First-principles data

- In2Pd4Ba3 (space group C2/m): r2SCAN meta-GGA elastic constant (C46) 2.8 GPa
- ZnAu4Ag2 (space group Cmmm): r2SCAN meta-GGA states at the Fermi level per eV per atom of its element (Ag 4d) 0.036, states at the Fermi level per eV per atom of its element (Au 5d) 0.078, states at the Fermi level per eV per atom of its element (Zn 3d) 0.006